Calculated properties

| Crystal | Symmetry | Case | Functional | Remark | Result | observed |
|---|---|---|---|---|---|---|
| rock-salt NbC | Fm-3m | (001) surface, 13.4 Å film | SevenNet-0 (machine-learned potential) | - | surface energy γ 1.50 J m-2 | NbC (Fm-3m): mean surface energy 2.35 J/m² |
| TiSnPb2O6 | R3m | substitutional bismuth impurity at the lead site (site 2 of 2), 1 in 6 | r2SCAN | doubtful: the moment doesn't fit the electron count, so bands are partly filled on this k-mesh | net spin magnetic moment per cell 0.686 μ_B; largest local spin magnetic moment μ_spin 0.477 μ_B | - |
| ordered NaTa0.5Nb0.5O3 | R3 | neutral vacant oxygen site (site 2 of 2), 40-atom cell, from the pure elements | PBE | - | defect formation enthalpy ΔHf 5.72 eV | - |
| B2 CoAl | Pm-3m | (110) surface, 12.1 Å film | LDA | - | work function Φ 4.90 eV | - |